{"compound": "ZnBe3Te4", "space_group": "P-43m", "system": "(100) surface, ending in half a plane of Be over 2 Te, from the bulk band edges", "method": "HSE06 hybrid DFT", "electron affinity χ [eV]": 2.73}
{"compound": "orthorhombic TiLa2O5", "system": "(210) facet, outermost layer O, subsurface 2 O, from the bulk band edges", "method": "HSE06 hybrid DFT", "electron affinity χ [eV]": 1.56}